Calculated properties

At the HSE06 hybrid DFT level, Bi₂GeO₅ (Cmc2₁, orthorhombic) (under biaxial strain of +1.5% in the (100) plane) shows a calculated band gap of 3.68 eV. When Bi2GeO5 (orthorhombic, Cmc21) is measured, the optical gap is 3.35 eV (powder, nanostructure, from absorption edge near 370 nm, nanosheet microflowers, UV-vis diffuse reflectance).
According to HSE06 hybrid DFT, AlZn₂Ag (I4̄m2, tetragonal) has a calculated band gap of 0.00 eV.
At the r2SCAN meta-GGA level, WNbSi (Pnma, orthorhombic) (cell parameters taken from HfWSi) shows a mean distance to the nearest neighbour of 2.577 Å and a mean distance from the Nb site to its 9 nearest neighbours of 2.883 Å.
According to DFT-LDA, PbSnTe2 (R3m) (+1.2% uniaxial strain along [1-100]) has a volume of 32.6 Å³ per atom.
According to DFT-LDA, KCs₂I₃ (P3̄m1, trigonal) has a hole mass (harmonic mean over directions) of 1.070 m_e.
According to r2SCAN meta-GGA, PbCuSr₂Te₄ (P2/m, monoclinic) has a density of states within about 0.2 eV of the Fermi level of 0.569 states/eV per atom.
According to LDA (VWN)+SOC, Ru₂Nb (Fd3̄m, cubic) has a density of states within about 0.2 eV of the Fermi level of 1.233 states/eV per atom.
According to DFT (PBEsol), Ru₅NiPt₂ (I4/mmm, tetragonal) has an energy of formation of 0.12 eV per atom.